Calculated properties

At the r²SCAN+rVV10 level, Rb2Se2 [P-62m, no. 189] shows a ρ_calc of 3.58 g cm⁻³, a formation energy with respect to competing phases of 14 meV/atom and a cohesive energy of 2.87 eV per atom. At the DFT-r2SCAN level, rock-salt cobaltous oxide shows a gravimetric Li capacity (1.5 V lower cut-off) of 715 mAh/g and a ΔV/V_0 after Li uptake to a lower cutoff of 1.5 V of 84 %. According to DFT-r2SCAN, KNi2P2 [I4/mmm] has a heat of formation of -0.57 eV per atom. According to a fit to the RPA's screening (on r²SCAN's bands), KSrBiF6 [P3] has a range-separation parameter μ of 1.41 Å⁻¹. At the DFT-r2SCAN level, LuPdAl2 [Cmcm, no. 63] shows a ρ_calc of 7.67 g cm⁻³, a cohesive energy of 4.73 eV per atom and a density of states at the Fermi level of 0.386 per eV per atom. At the DFT-r2SCAN level, Li2V8O5N5 [P-6m2] (remark: the magnetic order is undecided) shows a net magnetic moment μ of 0.00 μB/atom. According to DFT-PBE, TlLu2S2I3 [Imm2] has a cell volume per atom of 41.0 Å^3/atom. According to a learned potential, which relaxed it where DFT didn't, Mg6NbO8 [Fm-3m, no. 225] has a volume after relaxation with a machine-learning potential only of 10.21 Å^3/atom, a formation energy (MLIP relaxation, no DFT) of -2.919 eV per atom and an energy above hull after MLIP-only relaxation of 147 meV/atom. At the r²SCAN+rVV10 level, BaAg2As2 [I4/mmm, no. 139] shows a ρ_calc of 7.23 g cm⁻³, a formation energy with respect to competing phases of 15 meV/atom, a cohesive energy of 3.52 eV per atom and a density of states at the Fermi level of 0.33 per eV per atom. At the the Bethe-Salpeter equation (on r²SCAN's bands) level, CsYMgCl6 [P312] shows an E_b^BSE (lowest singlet exciton) of 2.087 eV, a splitting between the lowest singlet and the lowest bright exciton of 121 meV, a total oscillator strength of the lowest bright exciton of 0.45 per nm³, an oscillator strength of the first bright exciton along its strongest polarization direction of 0.7 per nm³ and an exciton singlet–triplet splitting of 215.0 meV. Experiment gives AlN (F-43m) a band gap of 5.34 eV (zinc blende, indirect). According to DFT-HSE06, aluminium nitride [F-43m, no. 216] has a calculated electronic band gap of 4.55 eV. At the DFT-HSE06 level, TlIn3Se4 [I422, no. 97] shows a calculated smallest valence-to-conduction band separation at the same k-point of 0.75 eV.